Crystal, Symmetry, Case, Functional, Remark, Ga 2p BE shift vs. pristine crystal [eV], Ga 2p initial-state CLS vs. defect-free bulk [eV], Final-state contribution to the Ga 2p core-level shift relative to the perfect crystal [eV]
InGaZnO4, P2/m, "substitutional silver on the gallium site, Ga and Zn ordered in rows, charge -2, atom: Ga with 5 O at 1.87 to 1.99 Å, 3.2 Å from the defect", r2SCAN ΔSCF, "such values missed their lab check, which had only other elements", -1.08, -1.06, -0.02